Simulation summary

PBEsol gives Zr₄RhFe (#97) an enthalpy of formation of -0.36 eV atom⁻¹.
RPA@r²SCAN predicts that ZrW₂TaC₄ (#12) (remark: doubtful: the cell's symmetry or starting geometry may have kept it from a lower structure) has an enthalpy of formation of -0.39 eV atom⁻¹.
r2SCAN predicts that IrNi₁₂Ga₃ (#123) has an enthalpy of formation of -0.21 eV atom⁻¹.
r²SCAN+D3(BJ) predicts that AuNbS₃ (#11) has an enthalpy of formation of -0.77 eV atom⁻¹.
PBEsol predicts that TaRuCoCu (#47) has an enthalpy of formation of -0.15 eV atom⁻¹.
rev-vdW-DF2 gives AlInCl6 (C2/c) an enthalpy of formation of -1.48 eV atom⁻¹.
TPSS gives MoNi₂ (#191) (remark: doubtful: it includes the strain energy of another functional's geometry) an enthalpy of formation of -0.05 eV atom⁻¹.
HSE06 gives MnPt3Ni12 (P4/mmm) (remark: doubtful: it includes the strain energy of another functional's geometry) an enthalpy of formation of -0.20 eV atom⁻¹.
r2SCAN gives AuAlSTe (I212121) (remark: doubtful: it includes the strain energy of another functional's geometry) an enthalpy of formation of -0.49 eV atom⁻¹.
LDA gives TiTaFeCo (#216) an enthalpy of formation of -0.32 eV atom⁻¹.
PBEsol gives LiTePSe (#160) an enthalpy of formation of -0.21 eV atom⁻¹.
PBEsol gives CaMn₂O₃ (#71) an enthalpy of formation of -1.82 eV atom⁻¹.
MACE-MPA-0 (machine-learned potential) predicts that Co₃NP (#63) has an enthalpy of formation of -0.13 eV atom⁻¹.
r2SCAN predicts that MgMnRh2 (R-3m) has an enthalpy of formation of -0.48 eV atom⁻¹.
SCAN+rVV10 gives TiAlRu (#51) an enthalpy of formation of -0.55 eV atom⁻¹.
PBEsol predicts that Ta₄BC (#127) has an enthalpy of formation of -0.39 eV atom⁻¹.
HSE06 predicts that In₃Al₃P₂As₄ (#156) (remark: doubtful: it includes the strain energy of another functional's geometry) has an enthalpy of formation of -0.47 eV atom⁻¹.
LDA predicts that Zr₄AgC₂Bi (#187) has an enthalpy of formation of -0.65 eV atom⁻¹.
PBEsol gives BiNi8CuSn2 (P3m1) an enthalpy of formation of -0.03 eV atom⁻¹.
r²SCAN+D3(BJ)-ATM predicts that Ti5Ir (Cmmm) has an enthalpy of formation of -0.37 eV atom⁻¹.
LDA predicts that Pb₃Hg₃S₄Te₂ (#156) (remark: doubtful: it includes the strain energy of another functional's geometry) has an enthalpy of formation of -0.19 eV atom⁻¹.
r2SCAN predicts that Sn₃Cd₃STe₅ (#8) has an enthalpy of formation of -0.35 eV atom⁻¹.
MS-B86bl predicts that hexagonal dipalladium silicide has an enthalpy of formation of -0.74 eV atom⁻¹. Experiment gives it a formation enthalpy of -240.2 kJ/mol.
PBEsol predicts that Sc₂AsS (#166) has an enthalpy of formation of -1.74 eV atom⁻¹.
LDA gives AlB3Sb4 (R3m) (remark: doubtful: it includes the strain energy of another functional's geometry) an enthalpy of formation of 0.36 eV atom⁻¹.
r2SCAN gives NiMo (#221) an enthalpy of formation of 0.34 eV atom⁻¹.
r2SCAN predicts that SrAg3 (R-3m) has an enthalpy of formation of -0.18 eV atom⁻¹.
r2SCAN gives Au₃NbS₃Se (#160) an enthalpy of formation of -0.41 eV atom⁻¹.
PET-MAD-S 1.6 (machine-learned potential) gives MgAl₂Nb₆C₃ (#9) an enthalpy of formation of -0.52 eV atom⁻¹.
PBEsol predicts that Cs₂CdPbO₄ (#2) has an enthalpy of formation of -1.16 eV atom⁻¹.
HSE06 gives Nb₄Ta₃Mo₂ (#164) an enthalpy of formation of -0.04 eV atom⁻¹.
LDA gives NbCo₂Pt (#225) (remark: doubtful) an enthalpy of formation of -0.21 eV atom⁻¹.